Calculations on GaInO3 (R3c) with PBEsol yield a static dielectric constant κ of 14.9.
Calculations on orthorhombic Ta3WMo2 (Amm2, no. 38) (-2.25% strain along the [010] axis, no transverse cell relaxation) with PBE yield a D(E) averaged from about 0.2 eV below to about 0.2 eV above E_F of 0.677 states/eV per atom.
With PET-OMat-S+D3(BJ) (machine-learned potential), we obtain for trigonal MgZn5O6 (P3m1, no. 156) a V/N of 12.1 A^3/atom.
Calculations on orthorhombic CoPtCu2 (Pmmm, no. 47) with EAM (force field) yield a V/N of 11.9 A^3/atom.
Calculations on ScNbS4 (I-4) with PBEsol yield a lowest optical-branch frequency at the BZ center (negative for an imaginary mode) of 64.91 1/cm.
Calculations on 4H-SiC (P6_3mc, no. 186) ((0001) plane strained biaxially by +4.5%, remaining dimensions unchanged) with r2SCAN yield a strain-induced change in total energy of 73.86 meV atom⁻¹ and an average in-plane normal stress (+ tensile, − compressive) of 22.99 GPa.
With PET-OMAD-S (machine-learned potential), we obtain for hexagonal LuH2Cl (P6/mmm, no. 191) an elastic tensor component C44 of 3.41 GPa and a ν_H of 0.329.
Calculations on tetragonal ordered Hg0.5Zn0.5Te (P-4m2, no. 115) with GW (G₀W₀@PBE) yield a calculated energy gap of 0.68 eV.
Calculations on BaTi2SnO6 (P4/mmm) with MACE-MPA-0+D3(BJ) (machine-learned potential) yield a lowest optical-branch frequency at the BZ center (negative for an imaginary mode) of -176.8 1/cm.
With r2SCAN, we obtain for monoclinic ordered Hf0.5Ti0.5O2 (Cm, no. 8) (remark: doubtful) an orientationally averaged effective hole mass (harmonic average) of 4.368 m_e.
Calculations on cubic TiS2 (Pa-3, no. 205) with PBE+D3(BJ) yield a D_calc of 3.554 g cm⁻³, a mean nearest-neighbour distance of 2.437 Å, a unit-cell parameter a of 5.938 Å and a minimum distance from Ti to any other atom of 2.437 Å. Experiment gives TiS2 (P-3m1) a density of 3.21 g/cm³ (polycrystal).
Calculations on W2MoSi6 (C222) (-3% biaxial strain in the (010) plane, other dimensions held) with PBEsol yield a lowest optical-branch frequency at the BZ center (negative for an imaginary mode) of 165.9 1/cm.
Calculations on tetragonal Mn6In2CN (P4/mmm, no. 123) ((001) biaxial strain, ε = -1.5%) with PBE yield a magnetic moment of 0.78 Bohr magnetons per atom.
Calculations on rhombohedral ordered InP0.75As0.25 (R3m, no. 160) with PBEsol yield a unit-cell parameter a of 4.194 Å, a lattice parameter c of 41.10 Å, a D_calc of 4.990 g cm⁻³, a mean nearest-neighbour distance of 2.555 Å, a minimum distance from As to its nearest neighbors of 2.599 Å and a maximum distance from As to its first-shell neighbors of 2.629 Å.
Calculations on SiO2 (P6222) (+2% uniaxial strain along [11-20], other dimensions held) with PBE yield a calculated energy gap of 5.42 eV. Experiment gives unstrained SiO2 (amorphous, fused silica) a band gap of 9.0 eV (298 K).
With PBE+U, we obtain for Ho2GdFe2Ge7 (Amm2) a V/N of 18.6 A^3/atom.